First-principles data

At the r2SCAN level, Mn3Fe3(PO4)4 (P-1) shows a formation enthalpy of -2.1 eV atom⁻¹.

According to r2SCAN, hexagonal diamond Si (P63/mmc) has a formation enthalpy of 0.0 eV atom⁻¹.

At the r2SCAN level, LiScGe2O6 (P21/c) shows a formation enthalpy of -2.4 eV atom⁻¹.

Experimentally, GaAsO4 (P3121) has a formation enthalpy of -240.6 kcal/mol (298 K). At the r2SCAN level, GaAsO4 (C2221) shows a formation enthalpy of -1.6 eV atom⁻¹.

At the r²SCAN+rVV10 level, CuGeAsTe (R3m) shows a formation enthalpy of 0.0 eV atom⁻¹.

According to r²SCAN+rVV10, ZrSe3 (P21/m) has a formation enthalpy of -1.2 eV atom⁻¹.

According to r2SCAN, LaAsP4 (P21/m) has a formation enthalpy of -0.7 eV atom⁻¹.

According to r²SCAN+rVV10, AgBiOTe (P4/nmm) has a formation enthalpy of -0.7 eV atom⁻¹.

At the r²SCAN+U level, ZnV4(PO4)6 (P-1) shows a formation enthalpy of -2.4 eV atom⁻¹.

Experimentally, CrO2 (P42/mnm) has a formation enthalpy of -590 kJ/mol (298 K). At the r2SCAN level, CrO2 (Pnma) shows a formation enthalpy of -2.1 eV atom⁻¹.

At the r2SCAN level, AgCuAl2Te4 (I-4) shows a formation enthalpy of -0.4 eV atom⁻¹.

At the r2SCAN level, ZrMoMn (Imma) shows a formation enthalpy of -0.1 eV atom⁻¹.